crystal	space group	case	functional	result
tetragonal BaO6Sc2Sn	P4/mmm	keeping the BaAl2SnO6 lattice	rSCAN	near-Fermi-level density of states (DOS, window half-width ≈ 0.2 eV) 0.201 states/eV per atom
monoclinic Al4GeRu6Si	C2/m	+1% axial strain in the [100] direction	PBEsol	volume 13.1 Å³ per atom
trigonal IrO6RbSb	P312	shear strain of +3.6% between the [11-20] and [0001] directions	N12	magnetization M 0.30 μB per atom
monoclinic MgNi2O3	C2/m	-	vdW-DF-cx	magnetization M 0.53 μB per atom
trigonal F6HgPb	P-3	-	SevenNet-0 (machine-learned potential)	elastic constant C44 12.68 GPa; Poisson's ratio ν_H in the Hill approximation 0.191; speed of sound (longitudinal, polycrystalline) 1.908 km/s; speed of sound (shear waves, polycrystal) 1.179 km/s; elastic Debye temperature θ_D 145.7 K
monoclinic AlGaInSe3	Cm	-	r2SCAN+D3(BJ)	volume 26.4 Å³ per atom
orthorhombic AuBr4CsRb	Pmmm	-	MACE-MPA-0 (machine-learned potential)	lowest optical-branch frequency at the BZ center (negative for an imaginary mode) 29.36 cm-1
ZrTi5AlAs2	Amm2	-	rev-vdW-DF2	near-Fermi-level density of states (DOS, window half-width ≈ 0.2 eV) 0.460 states/eV per atom
tetragonal O3PbSn	I4/mcm	-	HSE06	ΔE_f -1.40 eV/atom
monoclinic Se7Y2Zr2	C2/m	-	SCAN0	calculated VBM–CBM gap 2.79 eV
monoclinic Ca2O6RhZn	C2/m	at 10 GPa	PBEsol+SOC	calculated VBM–CBM gap 0.00 eV
MoS3TeW	-	atomically thin sheet, +0.8% in-plane biaxial strain	r2SCAN	m_e* 0.42 m0